LAK on r²SCAN geometries gives an O atom (bonded to 2 In and 1 Ga; 3.03 Å from the defect) at interstitial H (charge -1; as H on metal; nearest metals Zn at 1.6 Å, Zn at 1.7 Å, Ga at 2.5 Å, Ga at 2.8 Å and In at 3.5 Å) in a-InGaZnO4 (remark: such values missed their lab check; a learned potential made the glass; usually not the lowest form at this charge; includes a lasting rearrangement of the glass) a quadrupole coupling C_Q of ¹⁷O of 5.07 MHz.